Mo2C in P-31m, #162 | PET-OMAD-S (machine-learned potential) | formation enthalpy: -0.20 eV/atom; vs experiment: Mo2C (phase not stated): formation enthalpy -10.9 kcal/mol (298 K)
alpha-MgCl2, 2D sheet, 4-layer stack | rev-vdW-DF2 | cleavage energy: 0.20 J/m²
B11 TiAu | PBEsol+DMFT | largest lasting magnetic moment of any d shell in the paramagnetic regime: 0.099 μB | maximum instantaneous local moment of a d shell: 1.657 μB
B5N4P(100) slab in I-4, #82, slab thickness = 6.0 Å | mBEEF | ionization potential (IP): 5.57 eV
SrPtH4(001) slab in Immm, #71, slab thickness = 10.5 Å | GGA-PBEsol | ionization potential (IP): 5.87 eV
TiFeSi in P-62m, #189, Al substitutional on Si (Al_Si) (next to 3 Fe and 6 Ti), sublattice concentration 1/9 | PBEsol+DMFT | largest lasting magnetic moment of any d shell in the paramagnetic regime: 0.757 μB | maximum instantaneous local moment of a d shell: 1.824 μB
ordered In0.2Al0.8P(100) slab in I-4, #82, slab thickness = 4.4 Å | HISS | electron affinity χ: 4.63 eV
In3Ga4P5As2 in Cm, #8, neutral Ga-on-P antisite (Ga_P) (site 2 of 5), 42-atom supercell, elemental reference states | GGA-PBEsol (remark: doubtful: it relaxed to a cell whose proportions differ from the given one's by over 8%) | ΔE_f: 2.00 eV
Hf3Co2Au3(10-10) slab in P-62m, #189, slab thickness = 12.0 Å | vdW-DF-C09 | electronic DOS in a window of about ±0.2 eV centered on the Fermi energy: 0.618 states/eV per atom
Ca6Mg5Al(100) slab in Immm, #71, slab thickness = 8.2 Å | HSE | computed bandgap energy: 0.00 eV
MgAl2O4 in I4_1/amd, #141, Mn substitutional on Mg (Mn_Mg), sublattice concentration 1/4 | GGA-PBEsol | total spin magnetic moment of the cell: 5 μB | max. atomic spin moment m_s: 4.341 μB
Fe4Rh5Cu in P4/mmm | r2SCAN+rVV10 (remark: doubtful: it includes the strain energy of another functional's geometry) | formation enthalpy: -0.20 eV/atom
KHS in R3m, #160 | r²SCAN | computed maximum gap around the Fermi energy: 3.852 eV | computed E_gap (HOMO-LUMO): 3.852 eV
Ce4Cu4O4Te3S in I4mm, #107 | GGA-PBEsol | average volume per atom: 17.9 Å³/atom
CsLaPbF6 in P3, neutral Li interstitial, 27-atom cell | r²SCAN | total spin magnetic moment of the cell: 1 μB | max. atomic spin moment m_s: 0.125 μB
CrMnSe4 in P2/m, #10 | HSE (remark: doubtful: it includes the strain energy of another functional's geometry) | formation enthalpy: -0.57 eV/atom
Fe3Al5 in P4/mmm, #123 | r2SCAN-L (remark: doubtful: it includes the strain energy of another functional's geometry) | formation enthalpy: -0.33 eV/atom
Mn3Ga4 in R-3m, neutral Ga vacancy (11-fold site), 28-atom cell | GGA-PBEsol | average nearest-neighbor outward relaxation at the defect site: -0.035 Å | maximum displacement of a host atom from its unrelaxed position: 0.096 Å
Au2Ag7Ga2 in C2/m, #12 | HISS | computed bandgap energy: 0.00 eV
V2AlC MAX phase | SG4 | electronic DOS in a window of about ±0.4 eV centered on the Fermi energy: 0.551 states/eV per atom
A15 Nb3Ge in Pm-3n, #223, Sb substitutional on Nb (Sb_Nb), sublattice concentration 1/24 | r2SCAN+SOC | electronic DOS in a window of about ±0.4 eV centered on the Fermi energy: 0.782 states/eV per atom
BaRu2Ge2(100) slab in Fddd, #70, slab thickness = 7.9 Å | r2SCAN+SOC | electronic DOS in a window of about ±0.2 eV centered on the Fermi energy: 0.659 states/eV per atom
Li2BeSn in F-43m | TM | electronic DOS in a window of about ±0.4 eV centered on the Fermi energy: 0.059 states/eV per atom
Cr2FePt9 in P4/mmm, #123, neutral Pt-on-Fe antisite (Pt_Fe), 48-atom simulation cell | r²SCAN | electronic DOS in a window of about ±0.4 eV centered on the Fermi energy: 0.999 states/eV per atom | spin polarisation in the vicinity of the Fermi level: 35.12 % | total spin magnetic moment of the cell: 39.46 μB | max. atomic spin moment m_s: 3.602 μB
P2S5 in C2/c, #15, Cl substitutional on S (Cl_S) (site 2 of 3), sublattice concentration 1/40 | DFT-LDA | computed E_gap (HOMO-LUMO): 0.382 eV
CoNi5S8 in F-43m, #216, Se substitutional on S (Se_S) (next to 4 Ni), 12.5% Se doping | HSE12s | electronic DOS in a window of about ±0.4 eV centered on the Fermi energy: 0.372 states/eV per atom
TaNbNi(100) slab in Fddd, #70, slab thickness = 5.0 Å | SG4 | electronic DOS in a window of about ±0.2 eV centered on the Fermi energy: 1.283 states/eV per atom
In8MgSe7 in P3m1, #156, pair in the far arrangement | HSE (remark: doubtful: it includes the strain energy of another functional's geometry) | defect–defect interaction energy (negative if attractive): -1.284 eV
RbKSb2S4 in C2, (100) surface, 19.0 Å film | AM05 | computed smallest valence-to-conduction band gap at the same k-point: 1.717 eV
AlSCl in P21/m, Hg substituting for Al, 1 in 8 | r2SCAN+D3(BJ) | lattice parameter along the a axis: 5.342 Å | b-axis length: 3.675 Å | c-axis length: 7.469 Å | doped-site bond distance d_avg, averaged over the 4 nearest neighbours: 2.627 Å | ΔV_atom/V_atom: 1.143 %
ordered Mg0.5Zn0.5Zr2 in P4/mmm, #123 | GGA-PBEsol | elastic modulus C33: 88.26 GPa | elastic modulus C44: 45.73 GPa | VRH Poisson's ratio: 0.363 | polycrystalline longitudinal sound velocity: 4.168 km s⁻¹ | transverse sound velocity v_t of the polycrystalline aggregate: 1.932 km s⁻¹ | Debye temperature from elastic constants: 235.4 K
ordered Rb0.8K0.2I in Immm, #71, neutral Rb vacancy (V_Rb) (site 2 of 2), 30-atom supercell, elemental reference states | HSE (remark: doubtful: it includes the strain energy of another functional's geometry) | ΔE_f: 4.96 eV